DFT results

We ran r2SCAN ΔSCF on r2SCAN+rVV10 geometries on a surface Au atom (bonded to H and 9 Au; 0.1 Å above the adsorbate-free surface's top heavy atom; one of 3 alike) beside the adsorbed product of the step SiH4 → SiH3* + H* on clean Au(111) (coverage = 0.86/nm2) (remark: its lab check passed, but had no case like this; the real surface's full reconstruction is left out; the product may have lower forms) and found that its core-level Au 4f7/2 binding energy (from the Fermi level, calibrated to one measured line) is 83.74 eV, its core-level Au 4f7/2 binding-energy shift (relative to the substrate's own line) is -0.20 eV, its initial-state part of the Au 4f7/2 shift (relative to the substrate's own line) is -0.18 eV and its final-state (screening) part of the Au 4f7/2 shift (relative to the substrate's own line) is -0.02 eV.